Simulation summary

tetragonal Nb3Ta4W (P4/mmm); vdW-DF (remark: doubtful: it includes the strain energy of another functional's geometry); formation energy 0.0 eV/atom
SrTiH4 (R-3m); rMS-RPBEl; formation energy -0.2 eV/atom
carbon dioxide-III; r²SCAN+rVV10; theoretical E_g^dir 7.529 eV
CsPH (C2/m); PBEsol+D3(BJ) (remark: doubtful: it includes the strain energy of another functional's geometry); formation energy -0.3 eV/atom
tetragonal Cu5Ti3 (P4/mmm); DFT (PBEsol); formation energy -0.1 eV/atom
orthorhombic AgAu4Sn (Cmmm); hybrid DFT (HSE06); theoretical energy gap 0.0 eV
rhombohedral AlAs3In4Sb2 (R3m); MACE-MPA-0 (machine-learned potential); bulk modulus B 48 GPa
HfNi3Si4 (Pm), -1.5% biaxial strain in the (010) plane; DFT (r2SCAN); mean atomic volume 13 Å^3/atom
orthorhombic Ga5InP4Sb2 (Pmm2); DFT (r2SCAN); hole eff. mass (directional harmonic avg.) 0.149 m_e
orthorhombic P2ScZr (Imma); MS-B86bl; theoretical energy gap 0.0 eV
monoclinic Cu3MoNi3Ru (Cm); DFT (r2SCAN); D_calc 9.762 g/cm^3; mean nearest-neighbor separation 2.492 angstrom; a-axis lattice constant 8.997 angstrom; lattice parameter b 5.148 angstrom; c-axis length 8.282 angstrom; angle between the a and c axes of the conventional cell 90.53 degrees
trigonal AcAuO6Te (P312); DFT (PBEsol) (remark: doubtful: a missing or small moment may come from starting with too little spin, or none); near-Fermi-level density of states (DOS, window half-width ≈ 0.2 eV) 0.872 states/eV per atom
rhombohedral Cd5Hg2S7 (R3m); DFT (PBEsol); hole eff. mass (directional harmonic avg.) 0.160 m_e
monoclinic Mg2PbTe4Zn (Pm); DFT (r2SCAN); absorption edge at α = 10 μm⁻¹ 2.250 eV; power reflection coefficient at 589 nm 31.02 %; refractive index n (λ = 589 nm) 3.487; imaginary refractive index (589 nm) 0.297; refractive index n (λ = 193 nm) 1.517; imaginary refractive index (193 nm) 2.169
cubic FeGaIrPd (F-43m); SevenNet-0 (machine-learned potential) (remark: doubtful: the cell is unstable against strain in DFT); C11 156.8 GPa; C12 195.8 GPa; C44 55.99 GPa
orthorhombic CaMgO10W4 (Amm2), with the lattice vectors of CaMgV4O10; DFT (PBEsol); near-Fermi-level density of states (DOS, window half-width ≈ 0.4 eV) 0.240 states/eV per atom
ferruccite (sodium tetrafluoroborate), -1.2% uniaxial deformation along [001]; HSE06@PBE; theoretical E_g^dir 10.61 eV
tetragonal AuMgPtTa (I-4m2); DFT (r2SCAN); formation energy -0.5 eV/atom
monoclinic C13H10N4Te5 (C2); r²SCAN+D3(BJ); D_calc 3.031 g/cm^3; mean nearest-neighbor separation 1.298 angstrom; a-axis lattice constant 19.31 angstrom; lattice parameter b 6.644 angstrom; c-axis length 7.855 angstrom; angle between the a and c axes of the conventional cell 110.7 degrees
GeBi2Te4 (R-3m), -1% biaxial strain in the (10-10) plane; r²SCAN+rVV10; strain perpendicular to the (10-10) plane 0.628 %
cubic Laves phase erbium dialuminide, ε_biax = +2.4% in the (001) plane; SevenNet-0 (machine-learned potential); mean atomic volume 20 Å^3/atom
tetragonal GeS2Sn (P4/mmm); DFT-LDA; bulk modulus B 69 GPa
hexagonal Hg4MgS5 (P63mc); optB88-vdW (remark: doubtful: the gap is so narrow that the bands may be crossed or inverted); theoretical E_g^dir 0.135 eV
tetragonal Co2Cu2MoZr3 (P4mm); DFT-LDA; theoretical energy gap 0.0 eV